DFT results

unsupported (011) nanosheet comprising 8 cationic layers of orthorhombic Pca21-HfO2, bare slab, polar direction along c by r2SCAN on r2SCAN+rVV10 geometries (remark: not checked against measurements) -> energy of the crystal that it was cut from relative to the bulk monoclinic (P21/c) phase 61.7 meV per cation
unsupported (001) nanosheet comprising 4 cationic layers of orthorhombic Pca21-Hf0.5Zr0.5O2, polarization along the c axis, alternating Hf/Zr layers, coverage of 2 H2O per 26 Å² on each surface by r2SCAN on r2SCAN+rVV10 geometries (remark: not checked against measurements) -> energy of the crystal that it was cut from relative to the bulk monoclinic (P21/c) phase 55.3 meV per cation